Ti7SiN8 [Fm-3m, cubic]; PBEsol; shear modulus 181 GPa; elastic modulus 450 GPa